Calculated properties

crystal	case	functional	remark	result
H_i near the Si3N4/GaN interface, both polar faces of GaN	depth 4.9 Å in GaN from interface 2 (N-polar (000-1) GaN/Si3N4), q = +1: bonded to 1 N, q = -1: bonded to 3 Ga	HISS	one site in one model; the same calculation in HSE06 missed its lab check	transition level above valence band of GaN (+1/-1) 3.73 eV
V_N near the SiO2/GaN interface on the polar faces of GaN	at a depth of 1.3 Å in GaN, measured from interface 1 between its Ga face (0001) and SiO2	r²SCAN	one site in one model; the defect moves or rebonds away from this site; includes a wider rearrangement of the stack; an unsure charge correction; the same calculation in HSE06 missed its lab check	transition level above valence band of GaN (+3/+1) 1.54 eV
nitrogen-vacancy–fluorine complex near the interface of Al2SiO5-capped GaN(0001)	at a depth of 0.8 Å in GaN, measured from interface 2 between its N face (000-1) and Al2SiO5	TASK	one site in one model; a metastable level in HSE06; includes a wider rearrangement of the stack; its depth differs with its charge; the same calculation in HSE06 missed its lab check	transition level above valence band of GaN (+1/0) 0.62 eV